DFT results

According to r2SCAN, Zn4B6O12Se (I-43m) (remark: signs depend on the cell's orientation) has an electrooptic constant r41 of 0.40 pm/V.

At the r2SCAN level, Be3Al2Si6O18 beryl shows a single-axis rms displacement u_rms (Be, 298 K) of 0.074 Å, a single-axis rms displacement u_rms (Al, 298 K) of 0.060 Å, a single-axis rms displacement u_rms (Si, 298 K) of 0.055 Å and a single-axis rms displacement u_rms (O, 298 K) of 0.079 Å.

According to r2SCAN, GeSi (P-6m2) has a phonon free energy Fph(50 K) of 49 meV/atom, a phonon free energy Fph(100 K) of 47 meV/atom, a phonon free energy Fph(200 K) of 34 meV/atom, a phonon free energy Fph(298 K) of 13 meV/atom, a phonon free energy Fph(600 K) of -92 meV/atom and a phonon free energy Fph(1000 K) of -289 meV/atom.

According to r2SCAN, TlCuZrS3 (Cmcm) has an atomic volume of 21.7 Å³ per atom.